WC gives β-lead(IV) oxide (space group P4₂/mnm, No. 136) a wavenumber of the lowest-lying optical phonon at the Brillouin zone centre (negative if imaginary) of -91.30 1/cm.